{"compound": "triclinic ordered Ga₀.₇Al₀.₃", "space_group": "No. 2", "system": "neutral point defect V_Ga (site 1 of 4), 30-atom cell", "method": "mBEEF", "near-Fermi-level density of states (DOS, window half-width ≈ 0.4 eV) [states/eV per atom]": 0.386}
{"compound": "tetragonal NiCeSb₂", "space_group": "No. 129", "system": "neutral point defect V_Ce, 32-atom cell", "method": "r2SCAN meta-GGA", "near-Fermi-level density of states (DOS, window half-width ≈ 0.4 eV) [states/eV per atom]": 1.675}
{"compound": "orthorhombic In₂Rh₄VNb₃", "space_group": "No. 38", "method": "DFT (PBEsol)", "remark": "doubtful: the average over energy may be far from the value at the Fermi level itself, and can even change the other way", "near-Fermi-level density of states (DOS, window half-width ≈ 0.4 eV) [states/eV per atom]": 0.843}
{"compound": "orthorhombic Ag₁₄PdPt", "space_group": "No. 38", "method": "r²SCAN+D3(BJ)-ATM", "near-Fermi-level density of states (DOS, window half-width ≈ 0.4 eV) [states/eV per atom]": 0.294}
{"compound": "tetragonal Nb₃Te₂", "space_group": "No. 139", "system": "point defect I_Te, 1 in 10", "method": "rev-vdW-DF2", "near-Fermi-level density of states (DOS, window half-width ≈ 0.4 eV) [states/eV per atom]": 0.573}
{"compound": "ZrMnRh2", "space_group": "P4/mmm", "system": "neutral B interstitial, 32-atom cell", "method": "r²SCAN+rVV10", "remark": "not the ground state", "near-Fermi-level density of states (DOS, window half-width ≈ 0.4 eV) [states/eV per atom]": 0.307, "spin polarization ratio near the Fermi energy [%]": -47.51, "total spin moment m_s of the cell [μB]": 35.92, "maximum spin magnetic moment on a single atom [μB]": 4.150}
{"compound": "D022 InPd₃", "system": "point defect Re_Pd (site 2 of 2), 1 in 24", "method": "HISS", "near-Fermi-level density of states (DOS, window half-width ≈ 0.4 eV) [states/eV per atom]": 0.347}
{"compound": "NiAs-type TiS", "system": "point defect N_S, 1 in 18", "method": "r2SCAN meta-GGA", "near-Fermi-level density of states (DOS, window half-width ≈ 0.4 eV) [states/eV per atom]": 0.625}
{"compound": "trigonal SnHfSe₂Te₂", "space_group": "No. 164", "system": "point defect Bi_Hf, 1 in 4", "method": "DFT-LDA", "near-Fermi-level density of states (DOS, window half-width ≈ 0.4 eV) [states/eV per atom]": 0.272}
{"compound": "Sr2Pd3P3", "space_group": "Immm", "system": "Ca substituting for Sr (next to 6 P and 8 Pd), 25% Ca", "method": "r²SCAN+SOC", "near-Fermi-level density of states (DOS, window half-width ≈ 0.4 eV) [states/eV per atom]": 0.334}
{"compound": "Hf2Si", "space_group": "I4/mcm", "system": "Y substituting for Hf, 1 in 16", "method": "r²SCAN+rVV10", "near-Fermi-level density of states (DOS, window half-width ≈ 0.4 eV) [states/eV per atom]": 0.475}
{"compound": "monoclinic Zn₂Ca₂Sr", "space_group": "No. 12", "method": "HSE06 hybrid DFT", "near-Fermi-level density of states (DOS, window half-width ≈ 0.4 eV) [states/eV per atom]": 0.696}
{"compound": "monoclinic Ni₃Pt₅Si₈", "space_group": "No. 6", "system": "point defect Ru_Ni (site 1 of 3), 1 in 6", "method": "HSE06 hybrid DFT", "near-Fermi-level density of states (DOS, window half-width ≈ 0.4 eV) [states/eV per atom]": 0.177}
{"compound": "monoclinic SnNbS₂Se₂", "space_group": "No. 12", "method": "HSEsol", "near-Fermi-level density of states (DOS, window half-width ≈ 0.4 eV) [states/eV per atom]": 0.263}
{"compound": "B2 RuAl", "space_group": "Pm-3m", "system": "Ta substituting for Ru, 1 in 16", "method": "TM", "near-Fermi-level density of states (DOS, window half-width ≈ 0.4 eV) [states/eV per atom]": 0.606}
{"compound": "Sr3Ca3Sn10", "space_group": "C2", "method": "r2SCAN meta-GGA", "near-Fermi-level density of states (DOS, window half-width ≈ 0.4 eV) [states/eV per atom]": 0.372, "Hill-averaged shear modulus G_H [GPa]": 20.26, "polycrystalline Young's modulus (Hill) [GPa]": 51.41, "ΔH_mix relative to Sr₃Sn₅ (Cmcm) and Ca₃Sn₅ (Cmcm) [meV per atom]": 16.38, "Hill-averaged Poisson ratio": 0.269, "longitudinal wave velocity of the polycrystalline aggregate [km s⁻¹]": 3.445}